DFT results

reaction AlH(iPr-amd)* → Al(iPr-amd)* + H* on Co(0001), iPr-amd: N,N'-diisopropylacetamidinate by RPBE//rev-vdW-DF2 (remark: this method puts whole depositions too far uphill) => reaction energy at infinite separation of the adsorbed species -2.68 eV